When Nb5Se4 (I4/m) is calculated with r²SCAN+rVV10, the density is 7.69 g/cm³, the energy relative to competing phases is 1 meV/atom, the cohesion energy is 5.78 eV per atom and the Fermi-level density of states is 0.52 per eV per atom.
We ran r²SCAN on Na2(BF4)(BH4) (C2) and found that its density is 1.96 g/cm³, its energy relative to competing phases is 12 meV/atom and its cohesion energy is 4.05 eV per atom.
When ScTc2 (Fd-3m) is calculated with r²SCAN, the density is 7.92 g/cm³, the energy relative to competing phases is 36 meV/atom and the Fermi-level density of states is 0.92 per eV per atom.
When Nb3ReRu2 (P-3m1) is calculated with r²SCAN, the density is 11.60 g/cm³, the cohesion energy is 6.84 eV per atom and the Fermi-level density of states is 1.06 per eV per atom.
We ran r²SCAN on MgHfSb (I4/mmm) and found that its density is 7.82 g/cm³, its energy relative to competing phases is 35 meV/atom, its cohesion energy is 4.02 eV per atom and its Fermi-level density of states is 0.42 per eV per atom.
When Na2MgSnS4 (P2/m) is calculated with r²SCAN, the density is 3.25 g/cm³ and the cohesion energy is 3.56 eV per atom.
We ran r²SCAN on LiPdCuAu (P4/nmm) and found that its density is 11.14 g/cm³, its energy relative to competing phases is 36 meV/atom, its cohesion energy is 3.56 eV per atom and its Fermi-level density of states is 0.24 per eV per atom.
When antiperovskite Ce3AlN (Pm-3m) is calculated with r²SCAN+rVV10, the density is 6.60 g/cm³, the energy relative to competing phases is -11 meV/atom, the cohesion energy is 5.19 eV per atom and the Fermi-level density of states is 1.08 per eV per atom.